Calculated properties

[SevenNet-0 (machine-learned potential)] In₂S₂Te (I4₁md): elastic stiffness constant C44 = 8.92 GPa, Poisson's ratio (Voigt–Reuss–Hill average) = 0.244, speed of sound (longitudinal, polycrystalline) = 2.489 km/s, polycrystalline transverse sound velocity = 1.448 km/s, Debye temperature from elastic constants = 147.2 K
[r²SCAN] Ga₈P₃As₅ (P2), -1.5% [100] uniaxial strain: hole conductivity effective mass (directional harmonic mean) = 0.174 m_0, elastic strain energy = 2.133 meV atom⁻¹, applied uniaxial stress (σ > 0 for tension) = -2.029 GPa
[optB86b-vdW] rutile SnO2 (P42/mnm) (remark: doubtful: it includes the strain energy of another functional's geometry): ΔE_f = -1.86 eV/atom; vs expt.: formation enthalpy -138.8 kcal/mol (rutile)
[rSCAN] TiV₃O₈ (Cm), -3.6% equibiaxial strain in (001), other strain components zero: mean density of states in a window of roughly ±0.4 eV centred on E_F = 0.250 states/eV per atom, spin polarisation near the Fermi level = 99.53 %, max. atomic spin moment m_s = 1.179 μ_B